Compound  Symmetry  Theory  Result
F₆KNaRh  P312, trigonal  r2SCAN  per-atom electron population of the occupied K(3p) states 6.0; DOS-weighted average of E − E_VBM over occupied K 3p states -10.96 eV; per-atom electron population of the occupied Rh(4d) states 6.6; DOS-weighted average of E − E_VBM over occupied Rh 4d states -3.28 eV; per-atom electron population of the occupied F(2p) states 5.6; DOS-weighted average of E − E_VBM over occupied F 2p states -3.52 eV
ordered W₀.₅Mo₀.₅Mn₂  F4̄3m, cubic  r2SCAN  plasma frequency 2.19 eV; Fermi-surface rms average of vF 1.97 ×10⁵ m/s; λ × ρ0 21.7 ×10⁻¹⁶ Ω m²
Li₄N₂Ra  I4₁/amd, tetragonal  r2SCAN  hole effective mass in the ab plane 4.0 m0; hole effective mass along the c axis 1.4 m0
Rb2InNpO6  Fm-3m  r2SCAN  per-atom electron population of the occupied Rb(4p) states 5.9; DOS-weighted average of E − E_VBM over occupied Rb 4p states -8.42 eV; per-atom electron population of the occupied In(5s) states 0.6; DOS-weighted average of E − E_VBM over occupied In 5s states -5.08 eV; per-atom electron population of the occupied In(5p) states 0.7; DOS-weighted average of E − E_VBM over occupied In 5p states -3.22 eV
CH4N2S  Pmc21  HSE06  calculated band gap 4.47 eV
Co₄In  I4/m, tetragonal  r2SCAN  plasma frequency 6.45 eV; Fermi-surface rms average of vF 5.35 ×10⁵ m/s; λ × ρ0 9.07 ×10⁻¹⁶ Ω m²; minimum plasma energy ħω_p 6.37 eV; largest principal value of ωp 6.60 eV; resistivity–mean free path product along the best axis 7.45 ×10⁻¹⁶ Ω m²
MnTe₂Zn  R3m, rhombohedral  r²SCAN+rVV10  Bader volume averaged over Zn sites 17.1 Å³; Bader volume averaged over Mn sites 16.9 Å³; Bader volume averaged over Te sites 42.0 Å³
C₁₅H₉ClN₄O  P1̄, triclinic  r²SCAN+rVV10  hole effective mass at 13° from [011̄] 1.1 m0; hole effective mass at 19° from [011] 8.1 m0